- B-Ta2O5: DFT-r2SCAN formation energy from the elements -3.1 eV atom⁻¹ [experiment: Ta2O5 (phase not stated): formation enthalpy -3.0958 eV/atom (298 K)]
- Mg6Rh5Au (Cmmm): DFT-r2SCAN formation energy from the elements -0.5 eV atom⁻¹
- ScWN3 (scandium tungsten nitride) (C2/c, monoclinic): DFT-r2SCAN formation energy from the elements -1.1 eV atom⁻¹
- Cr3Se4 (chromium selenide) (Fd-3m, cubic): DFT-r2SCAN formation energy from the elements -0.8 eV atom⁻¹
- CdBeTe2 (cadmium beryllium telluride) (P3m1, trigonal): r2SCAN+rVV10 formation energy from the elements -0.3 eV atom⁻¹
- CaSi2 (calcium silicide) (P6_3/mmc, hexagonal): DFT-r2SCAN formation energy from the elements -0.4 eV atom⁻¹ [experiment: CaSi2 (R-3m): formation enthalpy -151.04 kJ/mol]
- InB3O5 (P2_12_12_1, orthorhombic): DFT-HSE06 formation energy from the elements -2.2 eV atom⁻¹
- Ti3Re2AuHg (P4/mmm): DFT-r2SCAN formation energy from the elements -0.4 eV atom⁻¹
- Na2Zn2Al7P9 (sodium zinc aluminum phosphide) (P3m1, trigonal): r2SCAN+rVV10 formation energy from the elements -0.7 eV atom⁻¹
- Ac2O3 (P-3m1): DFT-r2SCAN formation energy from the elements -3.6 eV atom⁻¹
- Y3Sb (yttrium antimonide) (P4_2/n, tetragonal): DFT-r2SCAN formation energy from the elements -0.7 eV atom⁻¹
- α-Rh2As: DFT-r2SCAN formation energy from the elements -0.5 eV atom⁻¹
- La12BiNb3O28 (lanthanum bismuth niobium oxide) (Pm, monoclinic): DFT-HSE06 formation energy from the elements -3.2 eV atom⁻¹
- Ti2OsO6 (titanium osmium oxide) (P-42_1m, tetragonal): DFT-r2SCAN formation energy from the elements -2.5 eV atom⁻¹
- Ta2Nb2PbSe (tantalum niobium lead selenide) (Pmma, orthorhombic): DFT-r2SCAN formation energy from the elements -0.2 eV atom⁻¹
- RbK2VO4 (rubidium potassium vanadium oxide) (P2_13, cubic): DFT-r2SCAN formation energy from the elements -2.4 eV atom⁻¹
- MgZn2Be3S6 (magnesium zinc beryllium sulfide) (Pc, monoclinic): DFT-r2SCAN formation energy from the elements -1.2 eV atom⁻¹
- CsKPtTe2Se (P-1, triclinic): r2SCAN+rVV10 formation energy from the elements -0.9 eV atom⁻¹
- MgAl2SiN4 (I-42m, tetragonal): DFT-r2SCAN formation energy from the elements -1.5 eV atom⁻¹
- Hf9Zr12N22 (P3m1): DFT-r2SCAN formation energy from the elements -1.9 eV atom⁻¹
- BiRuS (Pbca): DFT-r2SCAN formation energy from the elements -0.4 eV atom⁻¹
- Ti7In2B12 (titanium indium boride) (Immm, orthorhombic): DFT-PBEsol formation energy from the elements -0.9 eV atom⁻¹
- intermetallic ZrPdHg (Pnma, orthorhombic): DFT-r2SCAN formation energy from the elements -0.5 eV atom⁻¹
- K2WS4 (potassium tungsten sulfide) (Pnma, orthorhombic): HSE06+D3 formation energy from the elements -1.0 eV atom⁻¹
- Na3SbO (P2_1, monoclinic): r2SCAN+rVV10 formation energy from the elements -1.1 eV atom⁻¹
- CsIr4Ge3 (cesium iridium germanide) (P4/mmm, tetragonal): DFT-r2SCAN formation energy from the elements -0.2 eV atom⁻¹
- intermetallic ThZrBi (I4/mmm, tetragonal): DFT-PBEsol formation energy from the elements -0.4 eV atom⁻¹
- ordered NaSn0.5Ge0.5P (Pm, monoclinic): r2SCAN+rVV10 formation energy from the elements -0.4 eV atom⁻¹
- AgIn5Te4Se4 (P-42m, tetragonal): r2SCAN+rVV10 formation energy from the elements -0.5 eV atom⁻¹
- Nb4O (niobium oxide) (I4/mmm, tetragonal): DFT-r2SCAN formation energy from the elements -0.8 eV atom⁻¹
- Rb2GeS3 (C2/m, monoclinic): r2SCAN+rVV10 formation energy from the elements -1.1 eV atom⁻¹
- ordered NaMg2In0.8Ga0.2Te4 (Pmn2_1, orthorhombic): r2SCAN+rVV10 formation energy from the elements -0.9 eV atom⁻¹